Computed values

r2SCAN+D3(BJ) predicts that neutral antisite titanium on the tungsten sublattice (TiW) (next to 12 Ti and 2 W) in TiW in Pmmn (32-atom supercell) has a density of states within about 0.4 eV of the Fermi level of 1.150 states/eV per atom.

PBEsol gives neutral antisite indium on the gallium sublattice (InGa) in Sc₂InGaN₄ in R3m (32-atom supercell, referenced to the pure elements) a defect formation energy of 0.8 eV.

r²SCAN predicts that neutral antisite antimony on the arsenic sublattice (SbAs) (site 5 of 6) in Ga₇As₆Sb in Cm (42-atom supercell, referenced to the pure elements) has a defect formation energy of 0.6 eV.

PBEsol gives a neutral vacancy on the germanium sublattice (VGe) (site 2 of 3) in SnGe₃SeTe₃ in R3m (32-atom supercell, referenced to the pure elements) a defect formation energy of 0.2 eV.

r²SCAN predicts that neutral antisite copper on the silver sublattice (CuAg) in NiAgCu₅ in I4mm (35-atom supercell, referenced to the pure elements) has a defect formation energy of -0.2 eV.

r2SCAN+D3(BJ)-ATM gives the HfTiNbPd(110) surface in P4mm (6.9-Å-thick slab) a density of states within about 0.2 eV of the Fermi level of 1.286 states/eV per atom.

LDA gives the (110) surface of Zr4TiC5 in I4/mmm (9.2 Å film) a density of states within about 0.2 eV of the Fermi level of 0.168 states/eV per atom.

PET-OMAD-S (machine-learned potential) predicts that Hf3Zr3C2P2 in Cm has a shear modulus (Hill average) of 102.7 GPa, a Young's modulus (Hill average) of 254.3 GPa, a highest zone-centre vibration of the computed cell of 627.0 cm⁻¹, an energy of mixing from Zr3CP and Hf3CP in the Cmcm structure of -1.001 meV/atom, a Poisson's ratio (Hill average) of 0.239 and a longitudinal speed of sound in a polycrystal of 5.650 km/s.

PBEsol gives the Y₃Ge₂(100) surface in P4/mbm (7.5-Å-thick slab) a calculated band gap of 0.0 eV.

HSE06 predicts that Al₃AsSb₂ in I-4m2 has a calculated smallest direct gap of 1.598 eV.

r²SCAN predicts that a neutral vacancy on the gallium sublattice (VGa) (site 3 of 3) in Ga₇Te₁₀ in R32 (Ga-rich environment, 34 atoms per supercell) has a defect formation energy of 2.0 eV.

PBEsol gives the NaTaN₂(110) surface in I-42d (7.5-Å-thick slab) an electron affinity of 2.9 eV.

vdW-DF-cx predicts that a neutral vacancy on the antimony sublattice (VSb) (site 4 of 4) in GaAl₃Sb₄ in Cc (32-atom supercell) has a calculated gap between filled and empty levels of 0.000 eV.

PBEsol predicts that neutral antisite platinum on the manganese sublattice (PtMn) in MnPt₄Pd₃ in I4/mmm (32-atom supercell) (remark: doubtful) has a net spin moment of the cell of 12.84 μB.

r2SCAN-L predicts that the diindium selenide(0001) surface in P6₃/mmc (5.6-Å-thick slab) (remark: doubtful: it includes the strain energy of another functional's geometry) has a surface energy of 0.1 J/m2.

r2SCAN+SOC predicts that La2Pd2In in P4/mbm has a density of states within about 0.4 eV of the Fermi level of 0.623 states/eV per atom.

HSE06+D3(BJ) predicts that zinc telluride in R-3m has a calculated widest gap near the Fermi level of 1.495 eV and a calculated gap between filled and empty levels of 1.495 eV. In experiments on ZnTe (cubic, F-43m), the band gap is 2.25 eV (300 K).

HSE06 gives the CaSc₄Zn₅(110) surface in P4/mmm (4.7-Å-thick slab) (remark: doubtful: it includes the strain energy of another functional's geometry) a surface energy of 1.3 J/m2.

HSE06 predicts that the BaAg₂GaSn(100) surface in P4/nmm (4.7-Å-thick slab) has a density of states within about 0.2 eV of the Fermi level of 0.406 states/eV per atom.

PBEsol gives Pd₃NiGa₄ in R3 a bulk modulus of 158 GPa.

HSE06 predicts that iron on the hafnium site (FeHf) in tetragonal hafnium(IV) oxide (12.5% Fe doping) has a lattice constant a of 3.574 Å, a lattice constant c of 5.142 Å, a mean distance from the doped site to its 4 nearest neighbours of 1.848 Å and a change in volume per atom of -0.974 %.

r²SCAN predicts that strontium on the barium site (SrBa) (site 2 of 2) in Ba₃Fe₂AlO₉ in P-3m1 (substituted fraction x = 1/9) (remark: doubtful: the cells may differ in a second way, such as a distortion that only some of them made, so their differences needn't come from the stated change) has a substitution energy of -0.6 eV.

HSE06 predicts that the ZrTi₆Ge₄(0001) surface in R-3m (14.0-Å-thick slab) (remark: doubtful: it includes the strain energy of another functional's geometry) has a surface energy of 1.9 J/m2.

LDA gives the TiRuO₄(001) surface in P2₁/c (4.9-Å-thick slab) a density of states within about 0.2 eV of the Fermi level of 0.430 states/eV per atom.